First-principles data

Calculations on Lu on Hf's site next to Ti on Hf's site in monoclinic HfO2 (P21/c) (charge +1, spin 1, about C1 symmetry, nucleus: Hf with 7 O at 2.03 to 2.21 Å, 4.46 Å from the atom with the most spin) with DFT-HSE06 (remark: hardly checked against measurements for such a metal; the isotropic part lacks core polarization) yield a smallest-magnitude principal value of the ¹⁷⁷Hf hyperfine tensor of -8.43 MHz, a principal component of A(¹⁷⁷Hf) with the second-largest magnitude of -9.73 MHz and a ¹⁷⁷Hf principal hyperfine coupling constant (largest in magnitude) of -10.6 MHz.